Computed values

At the r2SCAN+rVV10 level, ScAuTe2 (Amm2, No. 38) shows an elastic constant (C44) of 20.6 GPa, an elastic constant (C55) of 23.8 GPa and an elastic constant (C66) of 61.5 GPa.

At the r2SCAN meta-GGA level, NiNbGe (Pnma, No. 62) shows an elastic constant (C11) of 320 GPa, an elastic constant (C12) of 169 GPa, an elastic constant (C13) of 113 GPa, an elastic constant (C22) of 287 GPa, an elastic constant (C23) of 180 GPa and an elastic constant (C33) of 312 GPa.